formula, symmetry, case, theory, remark, result
ZrF4_ads + H_ads → ZrF3_ads + HF_ads on the Al-terminated D023-ZrAl3(110) surface, -, -, optB88-vdW//rev-vdW-DF2, this method puts whole depositions too far uphill, reaction energy (each species adsorbed separately) 2.72 eV
vacuum-separated Hf0.5Zr0.5O2 (011) slab containing 6 cation planes and constructed from the non-centrosymmetric orthorhombic structure (space group Pca2_1), -, "polar axis [001], Hf planes alternating with Zr planes, 1×2 cell, 1 × (O²⁻ adsorbed on the + face, O²⁻ removed from the − face) per 75 Å² cell", LDA on r2SCAN+rVV10 geometries, not checked against measurements; the bare film is only metastable, "energy change from the bare film (per pair of charges put on the faces, negative if favorable) -2.417 eV"
Re, P63/mmc, "self-supporting film (orientation (10-11), thickness 1.9 nm), 18 atomic layers thick, both Re surface layers 0.35 Å above the subsurface layer as cut, current in the [1-210] direction at 300 K", PBEsol on rescaled r2SCAN geometries, not checked against measurements, ballistic conductance per width (Fermi level shifted by -0.2 eV) 24.7 G₀/nm; ballistic conductance per width (Fermi level shifted by -0.1 eV) 24.9 G₀/nm; ballistic conductance per width (Fermi level shifted by +0.1 eV) 24.3 G₀/nm; ballistic conductance per width (Fermi level shifted by +0.2 eV) 25.4 G₀/nm
monoclinic HfO2, -, "substitutional vanadium on the hafnium site, charge -2, spin 3/2, about C1 symmetry, nucleus: O with 2 Hf at 1.99 to 2.01 Å and 1 V at 2.09 Å, 2.09 Å from the atom with the most spin", HSE, -, principal ¹⁷O hyperfine value (smallest in size) 0.79 MHz; principal ¹⁷O hyperfine value (middle in size) 1.45 MHz; principal ¹⁷O hyperfine value (largest in size) 2.72 MHz; core-polarization part of the isotropic ¹⁷O hyperfine coupling 0.12 MHz
bare RuAl(110), -, "ordered monolayer of the carboxylic acid C12H24O2 (R-COOH → RCOO* + ½ H2, R = undecyl), 5.32 molecules per nm², 2 per cell", optB88-vdW on rev-vdW-DF2 geometries, this kind of calculation missed its lab check; r2SCAN+rVV10's magnetism here may be an artefact; such changes were mostly too negative; noisy by about 0.05 eV, change in work function on coating -1.49 eV
C, Fd-3m, "beryllium-beryllium pair (Be_C–Be_C), charge +1, spin 1/2, about Cs symmetry, nucleus: C with 3 C at 1.51 to 1.52 Å and 1 Be at 1.80 Å, with the most spin", HSE, -, isotropic ¹³C hyperfine coupling a 91.9 MHz; axial ¹³C hyperfine coupling b (A∥ = a + 2b) 37.1 MHz; net spin on the atom (in its Voronoi cell) 0.308 electrons; net s spin on the atom (in its PAW sphere) 0.019 electrons; net p spin on the atom (in its PAW sphere) 0.201 electrons
the aqueous oxidation of the Ge-Si bond of Ge(OSiH3)2(SiH3)-SiH3 (a cluster model of SiGe under its native oxide) by H2O2, -, "3 further explicit waters, etchant at 1 mol/L, multistep oxidation", r2SCAN-D4/SMD//B3LYP-D4, this method missed its lab check; the change with temperature is unreliable; ωB97M-V's barriers for Ge and SiGe are far above those from measured etch rates, "log10 of the Eyring rate per bond in s⁻¹ (80 °C, 1 mol/L of etchant) 0.3"
"zinc-blende ZnS(110) with mixed molecular and dissociated H2S, one per top Zn, one third as SH and H", -, "Cl atom (in Cl4Hf; bonded to Hf; Cl-Hf 2.34 Å; one of 2 alike) of reacted HfCl4 (turned into Cl4H2HfS (with H2S from the slab, on S and Zn)), 0.82 nm⁻² coverage", PBEsol ΔSCF on r2SCAN+rVV10 geometries, "its lab check passed, but had no case like this; the surface is metastable, as it has a lower form; other products may be lower", "core-level Cl 2p3/2 binding energy (from the vacuum level of the adsorbate-free surface, calibrated to one measured line) 203.60 eV"
a single Zr adatom on Pt(111), -, -, GGA-PBEsol, the same calculation in r2SCAN+rVV10 missed its lab check on metal adatoms, adsorption energy from the free atom (negative if bound) -8.583 eV
F/Pd(111) with 5.1 F atoms nm⁻² adsorbed on the originally clean surface, -, "removal of one surface atom as PdF2(g), 0.79 nm² surface cell", r2SCAN+rVV10, not checked against measurements; an upper bound; its electronic state is in doubt; r2SCAN+rVV10's magnetism here may be an artefact, "removal energy (at the easiest site found, with any ligands taken from the surface) 4.67 eV"
amorphous In2O3, -, "O atom (bonded to 3 In; 3.03 Å from the defect) at an O vacancy (charge 0; the missing O was bonded to 3 In; nearest metals In at 1.9 Å, In at 2.0 Å, In at 2.3 Å, In at 2.5 Å and In at 3.4 Å)", r²SCAN, such values missed their lab check; a learned potential made the glass; it may ionize in a larger cell; includes a lasting rearrangement of the glass, quadrupole coupling C_Q of ¹⁷O 4.00 MHz; field-gradient asymmetry η 0.23
GaN, -, "substitutional bismuth on the gallium site (Bi_Ga), N_defect = 1e20 cm^-3, charge state +2, free-carrier scattering omitted", PBEsol (partly with r2SCAN force constants) + T-matrix and Boltzmann transport, "the same calculation in r2SCAN missed its lab check on dopants that give free carriers; the defect's scattering is probably a little low; from a small supercell, whose images affect the defect strongly", mean phonon-defect scattering rate from the force-constant change alone (1 THz) 0.026 ns⁻¹; mean phonon-defect scattering rate from the force-constant change alone (1.5 THz) 0.16 ns⁻¹; mean phonon-defect scattering rate from the force-constant change alone (2 THz) 0.57 ns⁻¹; mean phonon-defect scattering rate from the force-constant change alone (3 THz) 4.3 ns⁻¹; mean phonon-defect scattering rate from the force-constant change alone (4 THz) 46 ns⁻¹; mean phonon-defect scattering rate from the force-constant change alone (6 THz) 31 ns⁻¹
4H-SiC, -, "gallium-magnesium pair (Ga_Si–Mg_Si), 4H polytype, charge -1, spin 1, on the hexagonal site of Si and the quasi-cubic site of Si, about C1 symmetry, nucleus: C with 2 Si at 1.81 to 1.82 Å, 1 Ga at 1.98 Å and 1 Mg at 2.11 Å, with the most spin", r2SCAN on HSE06 geometries, the ground state is unsure; in a test radical the isotropic part was over 25% off the all-electron value, isotropic ¹³C hyperfine coupling a 42.5 MHz; axial ¹³C hyperfine coupling b (A∥ = a + 2b) 25.9 MHz
MoSi2, I4/mmm, "interstitial P, most stable site, P taken from P2 gas", RPBE on rescaled r2SCAN geometries, not checked against measurements, solution energy (without zero-point energy) 4.70 eV; solution energy (with zero-point energy from r2SCAN) 4.75 eV
non-crystalline In–Ga–Zn oxide with [In]:[Ga]:[Zn] = 1:2:1, -, "O atom (neighbours Zn at 1.92 Å (which has 3 O), Ga at 2.00 Å (4 O), Zn at 2.10 Å (5 O), In at 2.11 Å (4 O); 2.46 Å from the defect) at an O vacancy holding one H (charge +1; as H on metal; the missing O was bonded to 1 In, 1 Ga and 1 Zn; nearest metals Ga at 1.8 Å, Zn at 2.3 Å, In at 2.6 Å, Ga at 3.2 Å and Zn at 3.3 Å)", r2SCAN ΔSCF, "not checked against measurements; a learned potential made the glass; without the cell's charged background, about 0.2 eV higher per unit of positive charge", core-level O 1s binding-energy shift (relative to its element's mean in the defect-free film) 0.62 eV
non-crystalline In–Ga–Zn oxide with [In]:[Ga]:[Zn] = 3:2:1, -, "O atom (bonded to 1 In, 1 Ga and 1 Zn at 1.83 to 2.03 Å), no defects, quench #7", LAK on r2SCAN geometries, such values missed their lab check; a learned potential made the glass, quadrupole coupling C_Q of ¹⁷O 4.98 MHz